Task: estimate the PBE+U result for hexagonal Gd₂Rh₉B₆ (P6/mmm).
Answer: formation energy -0.6 eV/atom

Q: What does DFT (LDA) give for Ba2InReO6 (Fm-3m) (remark: doubtful: it includes the strain energy of another functional's geometry)?
A: The formation energy is -2.5 eV/atom.